Simulation summary

BeSiO3 (Aem2), (010) surface / r2SCAN meta-GGA / E_surf 1.28 J m-2
Tb2Ni6InAl9 (No. 191) / r2SCAN meta-GGA (remark: 4f moments left out) / magnetization M 0.00 μ_B/atom
imiterite (Ag2HgS2), (001) facet / r2SCAN meta-GGA (remark: perhaps lowered by a distortion) / E_surf 0.31 J m-2
Cu3HgZn2GaSiTe8 (No. 81), temperature: 300 / Boltzmann equation in r²SCAN / r2SCAN BTE lattice thermal conductivity at 300 K, averaged over x, y and z 2.91 W/m-K / lowest directional κ_L at 300 K (r2SCAN, phonon BTE) 2.63 W/m-K / κ_ph anisotropy ratio (max/min, 300 K, r2SCAN-BTE) 1.16 / mean fractional phonon linewidth at T = 300 K from r²SCAN Boltzmann transport calculations 1.62 % / coherence fraction κ_C/(κ_P + κ_C) at 300 K from r2SCAN BTE calculations 3.67 %
In3W5O15 (No. 127) / r2SCAN meta-GGA / heat of formation -1.98 eV per atom
ZnGaPS (No. 160), temperature: 300, grain: 20 / r2SCAN meta-GGA / lattice contribution to the thermal conductivity at 300 K, maximized over direction (Boltzmann equation, r2SCAN functional) 32.49 W/m-K / Tr(κ_L)/3 of the isotopically pure material at 300 K (BTE, r2SCAN functional) 32.08 W/m-K / 4-phonon to total scattering rate ratio for heat-carrying modes (phonon BTE, r2SCAN, 300 K) 10.3 % / phonon MFP at 50% of cumulative κ_L at 300 K from the Boltzmann transport equation with r2SCAN 394.5 nm / r2SCAN phonon thermal conductivity in the a direction at 300 K from Boltzmann transport theory 29.70 W/m-K / κ_L along b at 300 K (r2SCAN, phonon BTE) 29.70 W/m-K
SrMn(CO3)2 (No. 155) / r²SCAN+U / min. optical phonon freq. 12 cm^-1
CuAu-ordered copper gallium selenide / r2SCAN meta-GGA / bulk modulus K 70 GPa [expt.: CuGaSe2 (chalcopyrite, I-42d): bulk modulus 71 GPa]
K8TaMo7O24 (No. 123) / r2SCAN meta-GGA / heat of formation -2.31 eV per atom
MgSi(BO3)2 (No. 148) / HSE06 hybrid DFT / theoretical E_g 7.80 eV
YTa2NbO6 (No. 63) / DFT (PBEsol) / theoretical E_g 1.32 eV
SrIr2O7 (No. 74) / r2SCAN meta-GGA / modulus of rigidity 62 GPa / tensile modulus 158 GPa
hafnium disilicide (HfSi2) (No. 70), (001) facet / r2SCAN meta-GGA / work function φ 3.44 eV [expt.: HfSi2 (Cmcm): work function 4.51 eV (298 K)]
ordered Ga0.2Al0.8N (No. 119) / HSE06 hybrid DFT / theoretical minimum direct energy gap 4.61 eV / theoretical band gap with SOC 4.43 eV / mass per unit volume 3.88 g/cm3 / energy relative to the most stable decomposition products 25 meV atom⁻¹
AcTaO4 (No. 36) / r2SCAN meta-GGA / heat of formation -3.54 eV per atom
Mo7Tc (No. 229) / r2SCAN meta-GGA / V/N 15.5 Å3/atom
KNaCaSiS4 (No. 18), temperature: 300 / Boltzmann equation in PET-MAD, on a structure that the potential relaxed and DFT didn't / coherence fraction κ_C/κ_L at 300 K (MLIP, BTE) 19.63 % / fractional four-phonon scattering rate Γ_4/Γ_tot of heat-carrying phonons at 300 K from the Boltzmann transport equation (BTE) using an ML interatomic potential 11.8 % / κ-weighted median phonon MFP (MLIP, BTE, 300 K) 10.4 nm / MLIP lattice thermal conductivity in the a direction at 300 K from the phonon BTE 1.30 W/m-K / MLIP-BTE κ_l ∥ b at 300 K 1.69 W/m-K / MLIP-based BTE lattice thermal conductivity along c at 300 K 0.80 W/m-K
La2MnO4 (No. 138) / r²SCAN+U / modulus of rigidity 44 GPa / tensile modulus 119 GPa
fluorite-type copper dialuminide (No. 225), spin-orbit: if heavy / anisotropic Eliashberg theory in r²SCAN / anisotropic Eliashberg Tc with the r2SCAN functional (incl. SOC correction, if any) 0.0 K
BaGa2O4 (P-31m), (0001) surface / r2SCAN meta-GGA (remark: may be polar) / E_surf 1.85 J m-2
CsIrTaO6 (Imma), temperature: 300 / Boltzmann equation in r²SCAN / average frequency-normalised phonon broadening at 300 K at the r2SCAN level 2.1 % / coherence fraction κ_C/(κ_P + κ_C) at 300 K from r2SCAN BTE calculations 9.02 %
Cs3TlCu4Ge4Se12 (No. 103), temperature: 300 / r2SCAN meta-GGA / 4-phonon to total scattering rate ratio for heat-carrying modes (phonon BTE, r2SCAN, 300 K) 24.6 % / phonon MFP at 50% of cumulative κ_L at 300 K from the Boltzmann transport equation with r2SCAN 1.7 nm
Li7NbO6 (No. 146) / an optimally tuned hybrid (PBE-based) / tuned short-range exact-exchange admixture 28.5 % / ⟨r²⟩ − ⟨r⟩² of the Wannier function used for tuning 1.02 Å²
CsKPdC2 (No. 156) / HSE06 hybrid DFT / theoretical E_g 2.48 eV
LaCrOS2 (No. 62) / HSE06 hybrid DFT / theoretical E_g 2.05 eV
CsHgGaTe3 (No. 15) / r²SCAN+rVV10 / heat of formation -0.64 eV per atom
potassium ditungstate (K2W2O7) (No. 14) / r²SCANh, of the electrons alone, at long wavelengths / optical anisotropy Δn 0.232 / RI 1.904
Li2Cd3GeTe4S2 (No. 1) / r2SCAN meta-GGA / V/N 28.4 Å3/atom
Ruddlesden-Popper dicalcium manganate (No. 142) / PBEsol+U / static dielectric constant κ 23.6
LiAg3Si2O6 (No. 4) / r²SCAN+rVV10 / magnetization M 0.00 μ_B/atom
CdI2-type nickel dioxide / r²SCAN+rVV10 / heat of formation -0.93 eV per atom
InGaAs2 (I-42d), (110) surface / r²SCAN+rVV10 / E_surf 0.76 J m-2